Calculated properties

Ag3CuIn3 in P63/mmc / GGA-PBEsol / bulk modulus: 60 GPa
Cu4AgPt2 in R3m, no. 160 / EAM (force field) / bulk modulus: 141 GPa
Pd2MgAl in P4/mmm / r²SCAN / bulk modulus: 138 GPa
Hg5BeTe6 in Cm, no. 8 / GGA-PBEsol / bulk modulus: 44 GPa
BiInRb2Br6 in R3, no. 146 / PET-MAD-S 1.6 (machine-learned potential) / bulk modulus: 14 GPa
SnPd3Mg2 in C2/m, no. 12 / GGA-PBEsol / bulk modulus: 121 GPa
Ti2KCsO12I2 in C2, no. 5 / SevenNet-l3i5 (machine-learned potential) / bulk modulus: 47 GPa
Ir12Sn3Ge in P-42m / PET-OMat-S (machine-learned potential) / bulk modulus: 251 GPa